## AlIn [R-3m], Ga substituting for In, 1 in 16
PBE results
remark: doubtful: the k-mesh, or the interpolation on it, may be too coarse
D(E) averaged from about 0.4 eV below to about 0.4 eV above EF: 0.342 states/eV per atom